Calculated properties

binary-encounter-Bethe (BEB) theory on Hartree-Fock orbitals with an ωB97M-V threshold predicts that gaseous MoEtCl (name: chloro(ethyl)molybdenum) (remark: not checked against measurements; Hartree-Fock's electronic state may differ from DFT's) has an electron-impact ionization rate coefficient (Maxwellian electrons, kT = 2 eV) of 5.8e-16 m³/s, an electron-impact ionization rate coefficient (Maxwellian electrons, kT = 3 eV) of 3.9e-15 m³/s, an electron-impact ionization rate coefficient (Maxwellian electrons, kT = 5 eV) of 2.3e-14 m³/s and an electron-impact ionization rate coefficient (Maxwellian electrons, kT = 10 eV) of 1.1e-13 m³/s.